Calculated properties

At the PBE level, a neutral native Al interstitial in InAl$_{4}$P$_{3}$As$_{2}$ [Cm, no. 8] (30-atom cell, from the pure elements) shows a defect formation energy of 2.90 eV.
At the MACE-MPA-0 (machine-learned potential) level, a neutral Zr vacancy in ZrTiNbN3 [Imm2] (30-atom cell, from the pure elements) shows a defect formation energy of 2.68 eV.
According to SevenNet-0 (machine-learned potential), a neutral Ni-site vacancy in CaNi$_{2}$Si$_{2}$ [I4/mmm, no. 139] (25-atom cell, from the pure elements) has a defect formation energy of 1.21 eV.
At the r²SCAN+SOC level, a neutral Ti-site vacancy (site 1 of 2) in HfZrTi$_{4}$N$_{6}$ [C2/m, no. 12] (24-atom cell, from the pure elements) (remark: doubtful: it includes the strain energy of another functional's geometry) shows a defect formation energy of 3.24 eV.
At the r²SCAN+rVV10 level, a neutral Cu vacancy in MgCuP [Pnma] (24-atom cell, from the pure elements) (remark: doubtful: it includes the strain energy of another functional's geometry) shows a defect formation energy of 0.38 eV.
According to SevenNet-0 (machine-learned potential), a neutral Nb-site vacancy in Ta$_{2}$NbC$_{3}$ [I4/mmm, no. 139] (30-atom cell, from the pure elements) has a defect formation energy of 3.11 eV.
At the PBEsol level, a neutral Al-site vacancy (5-fold site) in BaAl$_{4}$ [Immm, no. 71] (under -3% of biaxial strain in the (100) plane, 25-atom cell, Ba-rich) (remark: doubtful: it includes the strain energy of another functional's geometry) shows a defect formation energy of 0.90 eV.
At the MACE-MPA-0 (machine-learned potential) level, a neutral interstitial O atom in CSi$_{2}$ [P3m1, no. 156] (24-atom cell, C-rich) (remark: doubtful: the cells may differ in a second way, such as a distortion that only some of them made, so their differences needn't come from the stated change) shows a defect formation energy of -3.19 eV.
At the LDA level, a neutral Se-on-Sn antisite defect in SnGeSSe [R3m, no. 160] (28-atom cell, from the pure elements) (remark: doubtful: it includes the strain energy of another functional's geometry) shows a defect formation energy of 1.64 eV.
At the PBEsol+D3(BJ) level, a neutral Al-on-Ga antisite defect in In$_{2}$GaAlO$_{6}$ [R3, no. 146] (40-atom cell, from the pure elements) (remark: doubtful: it includes the strain energy of another functional's geometry) shows a defect formation energy of -2.37 eV.
At the PET-MAD-S 1.6 (machine-learned potential) level, a neutral Si vacancy (site 3 of 9) in GeSi9 [P1] (30-atom cell, Ge-rich) shows a defect formation energy of 3.25 eV.
At the SevenNet-l3i5+D3(BJ) (machine-learned potential) level, a neutral S-site vacancy (site 3 of 7) in Sn$_{4}$S$_{7}$Se [P1, no. 1] (24-atom cell, from the pure elements) shows a defect formation energy of 1.72 eV.
At the r²SCAN level, a neutral Sn-site vacancy in TiSnS$_{4}$ [I-4, no. 82] (30-atom cell, from the pure elements) shows a defect formation energy of 3.09 eV.
According to PET-OMat-S (machine-learned potential), a neutral Li vacancy in CsLiBr2 [P4/nmm] (32-atom cell, from the pure elements) has a defect formation energy of 2.91 eV.
At the LDA level, a neutral W-on-Mo antisite in WMo2Si6 [C222] (36-atom cell, from the pure elements) (remark: doubtful: it includes the strain energy of another functional's geometry) shows a defect formation energy of 0.57 eV.
At the MACE-MPA-0+D3(BJ) (machine-learned potential) level, a neutral Mg-site vacancy (6-fold site) in Mg$_{4}$ZrTiO$_{8}$ [C2/m, no. 12] (28-atom cell, from the pure elements) shows a defect formation energy of 8.02 eV.